Formula & Symmetry & System & Method & Remark & Largest screened d-shell local moment in the paramagnetic phase [μB] & Largest equal-time local magnetic moment of any d shell [μB] \\
\hline
hexagonal Au3Mn(0001) surface & P63/mmc & 9.4 Å thick film & PBEsol+DMFT & not the ground state & 4.009 & 4.073 \\